amorphous In-Ga oxide (In:Ga = 3:1), O atom (bonded to 3 In and 1 Ga; 3.66 Å from the defect) at an O vacancy (charge +2; the missing O was bonded to 2 In and 2 Ga; nearest metals Ga at 2.0 Å, Ga at 2.1 Å, In at 2.6 Å, In at 2.7 Å and In at 3.6 Å) by DFT (r2SCAN) (remark: not checked against measurements; a learned potential made the glass; without the cell's charged background, about 0.2 eV higher per unit of positive charge; with the core hole its sign may differ) → initial-state ΔBE(O 1s) vs. the O mean in the defect-free film -0.04 eV, defect-induced initial-state shift in the O 1s binding energy of the same atom 0.03 eV
alpha-Al$_{2}$O$_{3}$ (space group No. 167), $\mathrm{Ag_{i}}$, net magnetization 1 μB (q = +2), 0 μB (q = +1) by DFT (r2SCAN) (remark: the same atoms are lower as another defect; such barriers missed their lab check, and real ones can be far lower) → Marcus-theory energy barrier to hole capture, initial charge +1 0.00 eV
amorphous indium-gallium oxide (1:5 In:Ga), O atom (neighbours Ga at 1.85 Å (which has 3 O), Ga at 1.86 Å (4 O), Ga at 1.97 Å (5 O); 2.76 Å from the defect) at interstitial H (charge -1; as H on metal; nearest metals Ga at 1.6 Å, In at 2.3 Å, Ga at 3.0 Å, In at 3.1 Å and Ga at 3.2 Å) by DFT (r2SCAN) (remark: such values missed their lab check; a learned potential made the glass; usually not the lowest form at this charge) → ¹⁷O quadrupolar coupling constant C_Q 4.65 MHz, η$_{Q}$ 0.31
Si-Cl bond breaking on halogen-etched silicon with H2O as the attacking species (Si(SiH$_{3}$)$_{3}$-Cl cluster, aq.), no further explicit waters, etchant at 1 mol/L, direct path with no adduct by B3LYP-D4/C-PCM (remark: this method missed its lab check) → Gibbs free energy increase at 25 °C between the two points that define the ωB97M-V barrier 116.0 kJ mol⁻¹
the reaction Hf(CH3O)* + H* → Hf* + CH3OH* on Hf/N-terminated HfN(100) by optB88-vdW//rev-vdW-DF2 (remark: the same calculation in rev-vdW-DF2 missed its lab check; the saddle is only one stage's, and another may be higher; DFT didn't follow the whole path) → barrier height from the separately adsorbed reactants 2.71 eV
α-TeO2 (space group P41212), Ca on Te's site, in the growth that favours it most, with chemical potentials relative to the elements of -6.73 eV for Ca and -0.97 eV for Te by r²SCAN with HSE06 band edges (remark: not converged with the cell's size; not checked against measurements) → formation energy (charge 0, Fermi level at VBM) 2.79 eV, formation energy (charge -1, Fermi level at VBM) 4.27 eV, formation energy (charge -2, Fermi level at VBM) 5.31 eV, defect formation energy E^f for a mid-gap Fermi level 1.14 eV
parallel bilayer of GaSe-type InS in AbbA BccB stacking, stacking notation starts at the bottom, capitals mark anions by rev-vdW-DF2 (remark: not checked against measurements) → vdW gap d$_{vdW}$ (atomic plane to atomic plane) 2.937 angstrom, electrostatic potential offset between vacuum plateaus (top minus bottom) 9.6 mV, interlayer C-mode frequency (rigid-layer approximation) 15.2 1/cm, layer-breathing mode (LBM) frequency for rigid layers 26.4 1/cm, difference in mean electrostatic potential at the atomic sites (upper layer minus lower) 9.6 mV
V_O–NH complex near the a-HfO$_{2}$/monolayer WS$_{2}$ interface, in the amorphous HfO$_{2}$, 1.1 Å away from interface 1 by r²SCAN+rVV10 (remark: one site in one model; the passivant doesn't stay bonded at the defect; the same calculation in HSE06 missed its lab check) → trap level E$_{t}$(+2/0) measured from E$_{V}$ of the WS$_{2}$ monolayer 0.60 eV